Simulation summary

one-shot HSE06 on r2SCAN+rVV10 orbitals and geometries gives a t-ZrO₂ (001) slab in vacuum (P42/nmc, 6 cation layers) (hkl in the 3.6 × 3.6 × 5.2 Å cell setting, 1 HCl/26 Å² adsorbed on each face) (remark: not checked against measurements; the film left that phase as it relaxed, and what it became depends on the search; sensitive to the arrangement of H; the k-mesh can miss a band edge) an ionisation energy (mean of both faces) of 8.62 eV, an electron affinity (mean of both faces) of 3.67 eV and a calculated band gap (counting any surface states) of 4.95 eV.